Calculated properties

formula	system	method	remark	migration energy of the substitutional copper–ruthenium vacancy complex along [2-1-10] [eV]	migration energy of the substitutional copper–ruthenium vacancy complex along [01-10] [eV]	E$_{m}$ of the Cu interstitial/interstitialcy along [2-1-10] [eV]
Cu diffusion along the coincidence interface of Ru(0001) with bcc Ta(110)	matched at 6:5 surface cells, rotated by 19.5°, Ta strained by 0.2% and -1.8%	RPBE	the same calculation in r2SCAN missed its lab check; an idealized interface; metastable, as the host can rebuild around the defect	1.63	1.63	1.11